DFT results

Br6KPbTb in P-31c by r²SCAN+rVV10 → CBM effective mass 4.40 m0
Ge2PdRuY in I-4m2 by r²SCAN → absorption cross section per unit volume of a small sphere in water from 400 to 700 nm 19 μm²/μm³, absorption cross section per unit volume of a small sphere in water from 700 to 1350 nm 5.4 μm²/μm³